Fe4 Si4 U1 (I4/m, #87), +1.2% (001) biaxial strain by GGA-PBEsol (remark: not the ground state; doubtful) => shortest distance from U to its first shell of neighbours 3.028 Å
H2 O4 U1 (Cmce, #64) by r²SCAN (remark: doubtful: two programs disagree under PBEsol) => shortest distance from U to its first shell of neighbours 1.785 Å, longest distance from U to its first shell of neighbours 1.785 Å